Computed values

Within r²SCAN, Ga2Ge2O7 (C2/c) is found to have a calculated band gap of 3.57 eV. Within r2SCAN+rVV10, Cs2Ni9In7Sb4 (R-3m) is found to have a calculated band gap of 0.00 eV. Within r²SCAN, Sr9Ru16O48(O2)2 (P-1) is found to have a calculated band gap of 0.71 eV. Ni8CrNb15O48 (P1) was studied in r2SCANh, where its calculated band gap equals 1.99 eV. Within GW (G0W0@r2SCAN), BaPdSnSe4 (I4/mcm) (start: r²SCAN) is found to have a calculated band gap of 2.05 eV. Within HSE, PtV5F24 (P-1) is found to have a calculated band gap of 3.06 eV. Within GGA-PBEsol, Li5Nb8O16 (P-3m1) is found to have a calculated band gap of 0.00 eV. Within r²SCAN, MnPdGe (Ima2) is found to have a calculated band gap of 0.00 eV. Tl2MoO4 (Fd-3m) was studied in r²SCAN, where its calculated band gap equals 2.10 eV. RbCuThSeS2 (Cmcm) was studied in r²SCAN, where its calculated band gap equals 2.16 eV. Within r²SCAN, Sr4MnRh4Cu (P2/m) is found to have a calculated band gap of 0.00 eV. NaGeS2 (P2/m) was studied in HSE, where its calculated band gap equals 2.05 eV.